Calculated properties

Compound, Functional, Ge–H distance in the product (broken bond) [Å], Mayer bond order of the broken Ge-H bond in the product, Ge-Si distance in the product (new bond) [Å], Mayer bond index for the Ge-Si bond formed in the product, Si-H distance in the product (new bond) [Å], Mayer bond index for the Si-H bond formed in the product
the gas-phase insertion GeH4 + SiF2 → GeH3SiHF2, ωB97X-D3(BJ), 3.29, 0.00, 2.36, 0.96, 1.48, 0.94